Simulation summary

the aqueous equilibrium [Zr(OH)4(H2O)2] + C3H7NO3 ⇌ [Zr(C3H6NO3)(OH)3(H2O)] + 2 H2O, ligand, in any protonation state: L-serinate
functional: r2SCAN-D4/SMD//B3LYP-D4 with no outer waters
remark: not checked against measurements, and ωB97M-V/SMD's mean absolute error on binding constants is 9.3 log units
log10 of the equilibrium constant at 25 °C: 5.6

the aqueous equilibrium [Zr(OH)2(H2O)6]²⁺ + C7H6O3 ⇌ [Zr(C7H4O3)(H2O)6]²⁺ + 2 H2O, ligand, in any protonation state: salicylate
functional: ωB97M-V/SMD//B3LYP-D4 with 12 explicit outer waters
remark: not checked against measurements, and ωB97M-V/SMD's mean absolute error on binding constants is 2.5 log units
log10 of the equilibrium constant at 25 °C: 8.7
standard Gibbs energy of reaction at 25 °C: -49.4 kJ/mol

reaction [TiO(C6H4O2)(OH)2]²⁻ + C6H6O2 ⇌ [Ti(C6H4O2)2(OH)2]²⁻ + H2O in aqueous solution, ligand, in any protonation state: catecholate
functional: ωB97M-V/SMD//B3LYP-D4 with 12 explicit outer waters
remark: not checked against measurements, and ωB97M-V/SMD's mean absolute error on binding constants is 2.5 log units
log10 of the equilibrium constant at 25 °C: 10.8
standard Gibbs energy of reaction at 25 °C: -61.6 kJ/mol

the aqueous equilibrium [TeO(OH)2(H2O)2] + C4H6O6 ⇌ [Te(C4H4O6)(OH)2(H2O)2] + H2O, ligand, in any protonation state: L-tartrate
functional: ωB97M-V/SMD//B3LYP-D4 with 12 explicit outer waters
remark: not checked against measurements, and ωB97M-V/SMD's mean absolute error on binding constants is 2.5 log units
log10 of the equilibrium constant at 25 °C: 3.6
standard Gibbs energy of reaction at 25 °C: -20.5 kJ/mol

complex formation in water (C4H6O5 + [Hf(OH)6]²⁻ → [Hf(C4H3O5)(OH)3]²⁻ + 3 H2O), ligand, in any protonation state: L-malate
functional: ωB97M-V/SMD//B3LYP-D4 with 12 explicit outer waters plus a DLPNO-CCSD(T) correction found without them
remark: not checked against measurements, and ωB97M-V/SMD's mean absolute error on binding constants is 2.5 log units; a structure keeps a stray imaginary mode
log10 of the equilibrium constant at 25 °C: 14.8

[Ta(C2O4)2(OH)2(H2O)]⁻ + C2H2O4 = [Ta(C2O4)3(H2O)2]⁻ + H2O (aqueous), ligand, in any protonation state: oxalate
functional: ωB97M-V/C-PCM//B3LYP-D4 with no outer waters
remark: not checked against measurements, and ωB97M-V/SMD's mean absolute error on binding constants is 9.3 log units
log10 of the equilibrium constant at 25 °C: -1.6

the aqueous equilibrium [Ge(OH)5]⁻ + C3H6O3 ⇌ [Ge(C3H4O3)(OH)3]⁻ + 2 H2O, ligand, in any protonation state: L-lactate
functional: r2SCAN-D4/SMD//B3LYP-D4 with no outer waters
remark: not checked against measurements, and ωB97M-V/SMD's mean absolute error on binding constants is 9.3 log units
log10 of the equilibrium constant at 25 °C: 11.1

the aqueous equilibrium [Ge(OH)4] + C6H5NO2 ⇌ [Ge(C6H4NO2)(OH)3(H2O)], ligand, in any protonation state: picolinate
functional: PBE0-D3(BJ)/SMD//B3LYP-D4 with 12 explicit outer waters
remark: not checked against measurements, and ωB97M-V/SMD's mean absolute error on binding constants is 2.5 log units
log10 of the equilibrium constant at 25 °C: 1.4

[Nb(SO4)(OH)3(H2O)2](aq) + HSO4⁻(aq) + H⁺(aq) ⇌ [NbO(HSO4)(SO4)(H2O)3](aq) + H2O, ligand, in any protonation state: sulfate
functional: ωB97M-V/C-PCM//B3LYP-D4 with no outer waters and a literature proton hydration energy
remark: not checked against measurements, and ωB97M-V/SMD's mean absolute error on binding constants is 9.3 log units
log10 of the equilibrium constant at 25 °C: -4.7

reaction [TiO(OH)4]²⁻ + C6H5NO2 ⇌ [TiO(C6H4NO2)(OH)3]²⁻ + H2O in aqueous solution, ligand, in any protonation state: picolinate
functional: ωB97M-V/SMD//B3LYP-D4 with no outer waters
remark: not checked against measurements, and ωB97M-V/SMD's mean absolute error on binding constants is 9.3 log units
log10 of the equilibrium constant at 25 °C: 8.9
standard Gibbs energy of reaction at 25 °C: -51.0 kJ/mol

ligand-exchange equilibrium [TiO(H2O)5]²⁺ + C10H16N2O8 ⇌ [Ti(C10H14N2O8)(H2O)2]²⁺ + 4 H2O in water, ligand, in any protonation state: ethylenediaminetetraacetate
functional: PBE0-D3(BJ)/SMD//B3LYP-D4 with no outer waters
remark: not checked against measurements, and ωB97M-V/SMD's mean absolute error on binding constants is 9.3 log units
log10 of the equilibrium constant at 25 °C: 9.7

the aqueous equilibrium [Hf(OH)4(H2O)2] + C4H7NO4 ⇌ [Hf(C4H6NO4)(OH)3(H2O)2] + H2O, ligand, in any protonation state: L-aspartate
functional: r2SCAN-D4/SMD//B3LYP-D4 with no outer waters
remark: not checked against measurements, and ωB97M-V/SMD's mean absolute error on binding constants is 9.3 log units
log10 of the equilibrium constant at 25 °C: 7.9

reaction of aqueous CrO2(OH)2 with C3H4O4 to form CrO2(C3H3O4)(OH)(H2O), ligand, in any protonation state: malonate
functional: ωB97M-V/SMD//B3LYP-D4 with 12 explicit outer waters
remark: not checked against measurements, and ωB97M-V/SMD's mean absolute error on binding constants is 2.5 log units; a species often fell apart among outer waters; a species may have a lower form
log10 of the equilibrium constant at 25 °C: -6.5
standard Gibbs energy of reaction at 25 °C: 37.3 kJ/mol

reaction of [MoO2(C2HO4)2(H2O)] with C2H2O4 in water to give [MoO2(C2HO4)2(C2H2O4)] and H2O, ligand, in any protonation state: oxalate
functional: PBE0-D3(BJ)/SMD//B3LYP-D4 with no outer waters
remark: not checked against measurements, and ωB97M-V/SMD's mean absolute error on binding constants is 9.3 log units
log10 of the equilibrium constant at 25 °C: -3.9

aqueous equilibrium [WO3(OH)]⁻ + C6H6O3 ⇌ [WO2(C6H5O3)(OH)2]⁻, ligand, in any protonation state: maltolate
functional: ωB97M-V/SMD//B3LYP-D4 with 12 explicit outer waters
remark: not checked against measurements, and ωB97M-V/SMD's mean absolute error on binding constants is 2.5 log units
log10 of the equilibrium constant at 25 °C: 7.0
standard Gibbs energy of reaction at 25 °C: -40.1 kJ/mol

the aqueous equilibrium [TeO(OH)2(H2O)] + H2O2 ⇌ [Te(HO2)(OH)3] + H2O, ligand, in any protonation state: peroxide
functional: ωB97M-V/SMD//B3LYP-D4 with no outer waters
remark: not checked against measurements, and ωB97M-V/SMD's mean absolute error on binding constants is 9.3 log units
log10 of the equilibrium constant at 25 °C: -0.2
standard Gibbs energy of reaction at 25 °C: 0.9 kJ/mol

reaction of [TeO(OH)2(H2O)] with H4SiO4 in water to give [Te(H3SiO4)(OH)3] and H2O, ligand, in any protonation state: silicate
functional: LC-ωPBE-D3(BJ)/SMD//B3LYP-D4 with no outer waters
remark: not checked against measurements, and ωB97M-V/SMD's mean absolute error on binding constants is 9.3 log units
log10 of the equilibrium constant at 25 °C: 1.0

reaction of [MoO(OH)3(H2O)] with C5H8O2 in water to give [MoO(C5H7O2)(OH)2(H2O)] and H2O, ligand, in any protonation state: acetylacetonate
functional: r2SCAN-D4/SMD//B3LYP-D4 with 12 explicit outer waters
remark: not checked against measurements, and ωB97M-V/SMD's mean absolute error on binding constants is 2.5 log units
log10 of the equilibrium constant at 25 °C: 6.0

the aqueous equilibrium [As(C2H3O2)(OH)2] + C2H4O2 ⇌ [As(C2H3O2)2(OH)(H2O)], ligand, in any protonation state: acetate
functional: r2SCAN-D4/SMD//B3LYP-D4 with 12 explicit outer waters
remark: not checked against measurements, and ωB97M-V/SMD's mean absolute error on binding constants is 2.5 log units
log10 of the equilibrium constant at 25 °C: -5.8

aqueous equilibrium [Ge(HPO4)(OH)3]⁻ + H3PO4 ⇌ [Ge(H2PO4)2(OH)3]⁻, ligand, in any protonation state: phosphate
functional: r2SCAN-D4/SMD//B3LYP-D4 with no outer waters
remark: not checked against measurements, and ωB97M-V/SMD's mean absolute error on binding constants is 9.3 log units
log10 of the equilibrium constant at 25 °C: 4.3

the aqueous equilibrium [Sb(OH)3] + C10H16N2O8 ⇌ [Sb(C10H13N2O8)] + 3 H2O, ligand, in any protonation state: ethylenediaminetetraacetate
functional: PBE0-D3(BJ)/SMD//B3LYP-D4 with no outer waters
remark: not checked against measurements, and ωB97M-V/SMD's mean absolute error on binding constants is 9.3 log units
log10 of the equilibrium constant at 25 °C: 14.5

the aqueous equilibrium [B(H3SiO4)(OH)2] + H4SiO4 ⇌ [B(H3SiO4)2(OH)] + H2O, ligand, in any protonation state: silicate
functional: ωB97M-V/SMD//B3LYP-D4 with 12 explicit outer waters plus a DLPNO-CCSD(T) correction found without them
remark: not checked against measurements, and ωB97M-V/SMD's mean absolute error on binding constants is 2.5 log units
log10 of the equilibrium constant at 25 °C: -2.2